{"compound": "GaAl2Sb2As", "space_group": "Imm2", "system": "(100) surface, 6.4 Å film", "method": "HSE06@PBE", "valence band maximum below the vacuum level [eV]": 5.34}
{"compound": "SnPbO2", "space_group": "P4mm, no. 99", "method": "DFT (LDA)", "remark": "doubtful: it includes the strain energy of another functional's geometry", "formation energy per atom [eV atom⁻¹]": -1.42}
{"compound": "W3ReS6Se2", "space_group": "Cm", "system": "sheet, 2 layers", "method": "WC", "electronic DOS in a window of about ±0.2 eV centered on the Fermi energy [states/eV per atom]": 0.349}
{"compound": "L10 PtCo", "space_group": "P4/mmm, no. 123", "system": "(110) face, 3.8 Å thick film", "method": "DFT-PBEsol", "work function Φ [eV]": 5.28}